First-principles data

compound	theory	remark	result
bond scission of adsorbed BHOH that gives BOH* and H* on molybdenum (321)	harmonic transition-state theory on optB88-vdW//rev-vdW-DF2	the same calculation in rev-vdW-DF2 missed its lab check on barriers	decadic logarithm of the forward rate coefficient in s⁻¹ at 200 °C 11.6; decadic logarithm of the forward rate coefficient in s⁻¹ at 300 °C 11.9; decadic logarithm of the forward rate coefficient in s⁻¹ at 400 °C 12.1; 300 °C reverse rate constant per site at unit coverages, log10(k/s⁻¹) 8.7
the reaction CH3CH(CH3)CH2CH(CH3)CH3* → CH3CH(CH3)CH2C(CH3)CH3* + H* on Ru(10-11)	harmonic transition-state theory on optB88-vdW//rev-vdW-DF2	the same calculation in rev-vdW-DF2 missed its lab check on barriers	decadic logarithm of the forward rate coefficient in s⁻¹ at 200 °C 6.3; decadic logarithm of the forward rate coefficient in s⁻¹ at 300 °C 7.5; decadic logarithm of the forward rate coefficient in s⁻¹ at 400 °C 8.3; 300 °C reverse rate constant per site at unit coverages, log10(k/s⁻¹) 6.9; log10 of the fraction of gas-phase collisions with the surface that lead to reaction at 300 °C -1.5